Simulation summary

HSE06 hybrid DFT gives KPt2S3 in #166 an ion-clamped dielectric constant of 6.79, an optical index n of 2.61, an optical birefringence of 1.028, a sub-gap reflectivity R of 0.198 and an α_el of 21.9 Å³ per formula unit.
r2SCAN+rVV10 predicts that BaSb in #187 has a mass-specific isochoric heat capacity at 298 K of 0.189 J g⁻¹ K⁻¹.
r2SCAN meta-GGA gives RbBrO3 in #160 (remark: signs depend on the cell's orientation) a piezoelectric charge constant (d15) of -20.2 pC/N, a piezoelectric charge constant (d22) of 3.7 pC/N, a piezoelectric charge constant (d31) of 2.7 pC/N and a piezoelectric charge constant (d33) of -24.1 pC/N.
HSE06 + SOC predicts that Cu2ZnGeSe4 in #82 has a conductivity-to-relaxation-time ratio (undoped, a direction, 600 K) of 0.00021 ×10¹⁸ per Ω m s, a conductivity-to-relaxation-time ratio (undoped, a direction, 900 K) of 0.011 ×10¹⁸ per Ω m s, an intrinsic σ/τ along c at 600 K of 0.00021 ×10¹⁸ per Ω m s and an intrinsic σ/τ along c at 900 K of 0.010 ×10¹⁸ per Ω m s.